Compound & Space group & Functional & Result \\
\hline
Mg4MnNb3N8 & R-3m & r²SCAN & ⟨V$_{Bader}$⟩(Mg) 4.6 Å³; ⟨V$_{Bader}$⟩(Mn) 8.5 Å³; ⟨V$_{Bader}$⟩(Nb) 9.9 Å³; ⟨V$_{Bader}$⟩(N) 13.6 Å³ \\
Y-Pt-Al compound YPtAl$_{3}$ & #62 & r²SCAN & shortest Pt–Al distance 2.44 angstrom; shortest Y–Al distance 3.07 angstrom \\
cobalt iridium zinc germanide (CoIrZnGe) & #216 & r²SCAN & maximum spin moment within an atomic sphere 1.30 Bohr magnetons \\
ScHfPTe & #160 & r²SCAN & reflectance (λ = 450 nm) 37 %; reflectance (λ = 550 nm) 37 %; reflectance (λ = 633 nm) 43 %; reflectance (λ = 650 nm) 44 % \\
orthorhombic Sn$_{3}$Pd$_{2}$Ce & Pbcm & r²SCAN & partial DOS of Ce 5d states at E$_{F}$ per eV and Ce atom 0.50; partial DOS of Ce 4f states at E$_{F}$ per eV and Ce atom 0.35; partial DOS of Pd 4d states at E$_{F}$ per eV and Pd atom 0.17; partial DOS of Sn 5s states at E$_{F}$ per eV and Sn atom 0.050; partial DOS of Sn 5p states at E$_{F}$ per eV and Sn atom 0.33 \\
monoclinic SnRhCa$_{2}$O$_{6}$ & P2$_{1}$/c & r²SCAN & E(VB) − E(VB−1) in the spin channel of the valence-band maximum 0.00 eV \\
Zr-Ta-Au compound ZrTaAu & #129 & r²SCAN & interband imaginary permittivity ε″ at 3 eV 20; interband imaginary permittivity ε″ at 5 eV 14 \\
RbNaAs$_{2}$O$_{6}$ & #15 & r²SCAN & Na quadrupolar coupling magnitude 6.22 MHz; maximum sodium nuclear quadrupole resonance (NQR) frequency 3.14 MHz; electric field gradient V$_{zz}$ at As -20.3 ×10²¹ V/m²; arsenic electric field gradient (EFG) asymmetry parameter 0.51; As quadrupolar coupling magnitude 153 MHz; maximum arsenic nuclear quadrupole resonance (NQR) frequency 79.8 MHz \\